Computed values

compound; symmetry; case; functional; calculated E_g (direct) [eV]; experimental value
monoclinic PbBaN₂C₂S₂Cl₂; Pm, #6; -2.4% uniaxial deformation along [010], cell otherwise fixed; HSE06@PBE; 3.944; -
monoclinic YLiO₂; -; [010] axis strained uniaxially by -2.4%; PBEsol; 4.163; -
Li2NbSbO6; R3; -; mBJ; 4.260; -
rutile titania; -; -; HSE03; 3.098; smallest direct gap 3.2 eV (rutile)